Calculated properties

MgO(111) after fluorination, with 13.1 bridging F/nm², plus 4.4 HF/nm² adsorbed, 0.92 nm² cell by r2SCAN+rVV10 (remark: a rebuilt layer, which a real surface needn't reach; from a provisional projection) => ICOHP before modification, averaged over the intact back bonds to the F and O neighbors of surface Mg that goes on to bind 1 added F -1.37 eV, modified-surface average ICOHP of uncleaved back bonds to fluorine and oxygen, for surface magnesium bound to 1 of the introduced fluorine atoms -1.40 eV